First-principles data

Q: What does DFT (PBEsol) give for Zn3Mg3Se5Te (P3m1)?
A: The lowest zone-center optical phonon frequency (negative if imaginary) is 24.49 cm^-1.

Q: What does DFT (PBEsol) give for YInAl₂N₄ (No. 82) (biaxial ε∥ = +3%, (001) plane)?
A: The lowest zone-center optical phonon frequency (negative if imaginary) is 169.0 cm^-1.

Task: estimate the BEEF-vdW result for Ga₃BN₂P₂ (No. 115).
Answer: lowest zone-center optical phonon frequency (negative if imaginary) 122.7 cm^-1

Q: What does rVV10 give for SnI₂ (No. 156) (+2.25% [0001]/[1-100] shear strain)?
A: The lowest zone-center optical phonon frequency (negative if imaginary) is 14.88 cm^-1.